First-principles data

When the (10-11) surface of SrTiO$_{3}$ (strontium titanium oxide) [R-3, No. 148] (thickness t = 8.9 Å) is calculated with r2SCAN, the calculated band gap is 4.03 eV. Experimentally, bulk SrTiO3 (perovskite) has a band gap of 3.2 eV (indirect, approximate).
When the (100) surface of LaMnFeSi2 [I-4m2] (5.9 Å film) is calculated with PBEsol, the calculated band gap is 0.00 eV.
We ran HSE06 on InGaS$_{2}$ (indium gallium sulfide) [I4/mcm, No. 140] and found that its calculated band gap is 0.49 eV.
When the (10-10) surface of intermetallic Sc$_{4}$IrCu$_{2}$Al [R-3m, No. 166] (thickness t = 6.6 Å) is calculated with HSE06, the calculated band gap is 0.00 eV.
We ran r2SCAN+SOC on the (001) surface of intermetallic PdAu$_{2}$Cu$_{2}$Zn$_{2}$ [C2/m, No. 12] (thickness t = 18.8 Å) and found that its calculated band gap is 0.00 eV.
When Al$_{3}$In$_{2}$P$_{2}$Sb$_{3}$ [Imm2, No. 44] is calculated with HSE06, the calculated band gap is 1.46 eV.
When LaPtAlSi$_{2}$ (lanthanum platinum aluminum silicide) [I4mm, No. 107] is calculated with HSE06, the calculated band gap is 0.00 eV.
We ran r2SCAN+D3(BJ)-ATM on a freestanding sheet of HfZr$_{4}$Se$_{10}$ (hafnium zirconium selenide) [C2/m, No. 12] (2 layers thick) and found that its calculated band gap is 0.79 eV.
When the (010) surface of MgSiPAs [Cc, No. 9] (thickness t = 16.5 Å) is calculated with HISS, the calculated band gap is 1.93 eV.
When the (110) surface of NbWO4 [I41md] (7.3 Å film) is calculated with HISS, the calculated band gap is 0.00 eV.
When Cu4Ge2Se5S [P1] is calculated with r2SCAN+D3(BJ)-ATM (remark: doubtful: the gap is so narrow that the bands may be crossed or inverted), the calculated band gap is 0.10 eV.
We ran HSE06 on Pb$_{4}$CdTe$_{2}$S$_{3}$ [Immm, No. 71] and found that its calculated band gap is 0.79 eV.
When the (010) surface of ScTaCo2Bi2 [Pmn21] (8.6 Å film) is calculated with HSE06, the calculated band gap is 0.47 eV.
We ran r2SCAN on Fe$_{2}$Co$_{3}$Ni$_{3}$B$_{4}$ (iron cobalt nickel boride) [Amm2, No. 38] and found that its calculated band gap is 0.00 eV.
When the (001) surface of Mn$_{4}$CuS$_{8}$ (manganese copper sulfide) [F-43m, No. 216] (thickness t = 13.8 Å) is calculated with HSEsol (remark: not the ground state), the calculated band gap is 0.00 eV.
When Si$_{4}$CSn$_{3}$ [Cm, No. 8] is calculated with PBEsol, the calculated band gap is 0.00 eV.